Formula, Case, Functional, Remark, Result
Mo(PhMe) adsorbed on Mo(110), -, rev-vdW-DF2, this method missed its lab check, "formation energy with Mo(s), CH4(g) and H2(g) as reference states 5.44 eV"
CH3NC(CH3)NCH adsorbed on the Ru(10-15) surface, -, rev-vdW-DF2, this method missed its lab check, "E_form (ref. CH4(g), NH3(g), H2(g)) 2.98 eV"
N on O's site in amorphous InGaZnO4 of low density (4.75 g/cm³), "at an O site originally bonded to Ga at 1.84 Å, In at 2.04 Å, In at 2.11 Å, Fermi level at the conduction band minimum, against ½N2 and ½O2", r²SCAN, "a learned potential made the glass; not checked against measurements, and a related check on crystals missed; one site in one model", energy required to form the defect in charge state -1 4.37 eV